LDA on r2SCAN+rVV10 geometries run on freestanding (011)-oriented ZrO2 thin film 8 cation layers thick, cut from the ferroelectric orthorhombic Pca2_1 phase, c-axis polarization, 1 HCl added to each side of the slab, in-plane cell area 38 Å² (remark: not checked against measurements; it may have no barrier to the lower form; sensitive to the arrangement of H; only metastable) finished: vacuum level at the polarization's positive face minus that at its negative face = -1.68 eV